Formula & Case & Method & Remark & Result \\
\hline
a-SiO2/a-InGaZnO4 stack & O vacancy with added F (charge +1; 2.1 Å into the amorphous SiO2 from the interface; nearest its centre are F at 0.0 Å, Si at 1.6 Å and O at 2.6 Å) in a stack & PBEsol on HSE06 geometries & atoms' shifts narrowly missed their lab check; one small model of the interface; includes a wider rearrangement of the stack; atoms move off their sites & initial-state Si 2p binding-energy shift caused by the defect (one atom 1.6 Å from the defect's centre) 0.58 eV; initial-state O 1s binding-energy shift caused by the defect (one atom 2.6 Å from the defect's centre, the 3rd highest in value of 3 sorts there) 0.14 eV; initial-state O 1s binding-energy shift caused by the defect (one atom 2.6 Å from the defect's centre, the 2nd highest in value of 3 sorts there) 0.34 eV; initial-state O 1s binding-energy shift caused by the defect (mean over 2 atoms 2.6 Å from the defect's centre, the highest in value of 3 sorts there) 1.33 eV; initial-state Zn 2p binding-energy shift caused by the defect (one atom 2.7 Å from the defect's centre) 0.44 eV; initial-state O 1s binding-energy shift caused by the defect (one atom 3.0 Å from the defect's centre) 0.22 eV \\
cyclo[C(CCH)CHCHCHCH]* → cyclo[C(CCH)CCHCHCH]* + H* on Al/Ir-terminated IrAl(110) & - & r2SCAN+rVV10//rev-vdW-DF2 & the same calculation in rev-vdW-DF2 missed its lab check & activation barrier from the adsorbed reactant 0.51 eV \\
gaseous Ti(NMe2)4(NCMe) & NCMe: acetonitrile & PBE0-D3(BJ) & - & shortest Ti-N distance (centre to ligand) 1.886 Å; longest Ti-N distance (centre to ligand) 4.673 Å; intrinsic atomic orbital charge on the central Ti 1.32 e; Bader charge on the central Ti 2.12 e \\
Ru(CH3)Cp adsorbed on Ru(0001) & - & rev-vdW-DF2 & this method missed its lab check & formation energy (against Ru(s), CH4(g) and H2(g)) 5.40 eV \\
HF-mediated B–O bond cleavage of [BF3-OH]⁻ in water & with 3 extra water molecules treated explicitly, 1 mol L⁻¹ etchant, direct pathway involving no adduct & DLPNO-CCSD(T)/CBS//B3LYP-D4 plus ωB97M-V/SMD solvation & this method missed its lab check & Gibbs energy of the reactant complex relative to the separated reactants (25 °C) 17.0 kJ/mol; Gibbs energy of the transition state relative to the separated reactants (B-F forms and B-O breaks, 25 °C) 107.0 kJ/mol; Gibbs energy of the product complex relative to the separated reactants (25 °C) -8.9 kJ/mol \\
columnar-ordered La-substituted wurtzite AlN (La on 8.33% of cation sites, filled columns parallel to the c axis) & monodomain state, Al44La4N48 cell at its equilibrium lattice parameters & r²SCAN & not checked against measurements & piezoelectric constant e33 0.99 C/m²; piezoelectric constant e31 -0.48 C/m²; piezoelectric constant e15 -0.47 C/m²; piezoelectric constant e31,f of a clamped film -0.72 C/m² \\
bare Si(100), with buckled dimers (p(2×2)) & surface Si atom (bonded to 3 Si, and to S of the adsorbate; 0.5 Å below the adsorbate-free surface's top heavy atom) beside intact adsorbed BuSH, coverage 0.85 per nm² & HSE06 ΔSCF on r2SCAN+rVV10 geometries & its lab check passed, but had no case like this & core-level Si 2p3/2 binding energy (from the vacuum level of the adsorbate-free surface, calibrated to one measured line) 104.97 eV; core-level Si 2p3/2 binding-energy shift (relative to the substrate's own line) 0.68 eV \\
reaction AlCpI2* → AlCpI* + I* on Al/Sc-terminated Al3Sc(111) & - & rev-vdW-DF2 & this method missed its lab check & activation barrier from the adsorbed reactant 0.08 eV; energy of the transition state relative to the gas-phase reactant -2.37 eV \\
bare amorphous InGaZnO4 & surface Ga atom (bonded to 3 O; 2.5 Å below the adsorbate-free surface's top heavy atom) beside reacted Si2H6 (split into H3OSi (with O from the slab, with no bond to the surface) and SiH3 (on O)), coverage 0.86 per nm² & PBEsol ΔSCF on r2SCAN+rVV10 geometries & its lab check passed, but had no case like this; one small patch, and a learned potential made the glass; its calibration, in a metal, may not carry over; other products may be lower & core-level Ga 2p3/2 binding energy (from the vacuum level of the adsorbate-free surface, calibrated to one measured line) 1122.73 eV \\
GaN (10-10) surface, otherwise clean & reaction CH3* + H* → CH2* + H2(g) (elimination from an adsorbed fragment; the group's H leaves with the other site's H) at two bonded surface atoms (Ga-CH3 and N-H), slab model with a 1.32 nm² lateral cell & RPBE//r2SCAN+rVV10 & not checked against measurements; other bonds change too & reverse barrier (from the adsorbed products) 1.98 eV \\
monoclinic ZrO2(-111), hydroxylated (4.5 bridging OH per nm²) & reaction O-H* + HfCl4 → O-HfCl3* + HCl at a full inhibitor layer of aniline (bound by aniline + OH* → C6H6N* + H2O; 2.3 per nm²), less one molecule per cell,, A = 1.33 nm², P = 10 Pa & transition-state theory on ωB97M-V//r2SCAN+rVV10 & not checked against measurements; from a constrained structure, not a true saddle; the separated products may be too high; the true top may be higher; with estimated vibrations & log10 of the net rate per site in s⁻¹, ignoring competing reactions (150 °C) 0.0; log10 of the net rate per site in s⁻¹, ignoring competing reactions (250 °C) 2.5; log10 of the net rate per site in s⁻¹, ignoring competing reactions (350 °C) 3.8 \\
surface reaction C2H5* → C2H4* + H* on the Si-terminated PtSi(011) surface (axes b < a < c) & - & r2SCAN+rVV10//rev-vdW-DF2 & not checked against measurements & reaction energy (each species adsorbed separately) -0.30 eV \\